Calculated properties

According to r2SCAN+rVV10, Al0.75Sc0.25N with 8.33% cation-site In doping in the layered-hexagonal (h-BN-type) phase, layers held planar (stress-free, one quasi-random Al32Sc12In4N48 cell) has a mean Bader charge of Al of 2.51 e, a mean Bader charge of In of 1.62 e, a mean Bader charge of Sc of 1.89 e and a mean Bader charge of N of -2.28 e.
At the r2SCAN+rVV10 level, layered hexagonal (held flat) AlN with Y on 16.7% of the cation sites, with the dopants filling adjacent basal planes in turn (stress-free, Al40Y8N48 cell) shows a mean Bader charge of Al of 2.50 e, a mean Bader charge of Y of 1.95 e and a mean Bader charge of N of -2.41 e.
According to r2SCAN+rVV10, tetragonal (P42/nmc) Hf0.5Zr0.5O2 with Al on 9.38% of the cation sites and P on 9.38% of the cation sites (stress-free, one quasi-random Hf13Zr13Al3P3O64 cell) (remark: the tetragonal cell is distorted, and is tetragonal only on average) has a mean Bader charge of Al of 2.60 e, a mean Bader charge of Hf of 2.73 e, a mean Bader charge of Zr of 2.69 e, a mean Bader charge of P of 3.88 e and a mean Bader charge of O of -1.41 e.
At the r2SCAN+rVV10 level, Mg/Si co-doped zinc-blende AlN (25% Mg and 25% Si, as fractions of cation sites) (stress-free, one quasi-random Al24Mg12Si12N48 cell) shows a mean Bader charge of Al of 2.49 e, a mean Bader charge of Si of 3.13 e, a mean Bader charge of Mg of 1.69 e and a mean Bader charge of N of -2.45 e.
At the r2SCAN+rVV10 level, AlN with 16.7% cation-site La doping in the layered-hexagonal (h-BN-type) phase, layers held planar (clamped to the wurtzite phase's (0001) plane at 0% biaxial strain, one quasi-random Al40La8N48 cell) shows a mean Bader charge of Al of 2.48 e, a mean Bader charge of La of 1.81 e and a mean Bader charge of N of -2.37 e.
At the r2SCAN+rVV10 level, zinc- and silicon-codoped wurtzite Al0.67Sc0.33N, with 8.33% and 8.33% of cation sites occupied, respectively (stress-free, one quasi-random Al24Sc16Si4Zn4N48 cell) shows a mean Bader charge of Al of 2.49 e, a mean Bader charge of Sc of 1.88 e, a mean Bader charge of Si of 3.13 e, a mean Bader charge of Zn of 1.09 e and a mean Bader charge of N of -2.22 e.
At the r2SCAN+rVV10 level, Mg/Ti co-doped zinc-blende Al0.67Sc0.33N (2.08% Mg and 2.08% Ti, as fractions of cation sites) (stress-free, one quasi-random Al30Sc16TiMgN48 cell) shows a mean Bader charge of Al of 2.48 e, a mean Bader charge of Sc of 1.86 e, a mean Bader charge of Mg of 1.69 e, a mean Bader charge of Ti of 2.02 e and a mean Bader charge of N of -2.25 e.